Computed values

We ran GW (G0W0 from PBEsol) on GeSi3 [Cmcm] and found that its computed band gap is 0.94 eV.
When ZrSi5N8 [Pm] (-2.4% biaxial strain in the (100) plane, other dimensions held) is calculated with CHGNet 0.3.0 (machine-learned potential), the energy relative to the unstrained cell is 14.96 meV/atom and the mean in-plane stress, positive in tension is -8.748 GPa.
We ran LDA on TaTiW2 [F-43m] (remark: doubtful: it includes the strain energy of another functional's geometry) and found that its formation energy is -0.05 eV/atom.
We ran PET-OMAD-S (machine-learned potential) on AgCu2Al3O6 [C2/m] (-1.5% (001) biaxial strain) and found that its energy relative to the unstrained cell is 2.894 meV/atom and its mean in-plane stress, positive in tension is -3.184 GPa.
When GeNbCSn [P3m1] is calculated with PBEsol, the formation energy is 0.70 eV/atom.
When BaCl2 [P-62m] ([11-20] axis strained uniaxially by -0.5%) is calculated with HSE06@PBE, the computed band gap is 5.84 eV.
When MnFePdNi9 [Amm2] is calculated with PET-OMat-S (machine-learned potential), the volume is 11.4 Å³/atom.
We ran r2SCAN on a free-standing 2D crystal of Hf2SSe3 and found that its hole mass (harmonic mean over directions) is 0.216 m_e.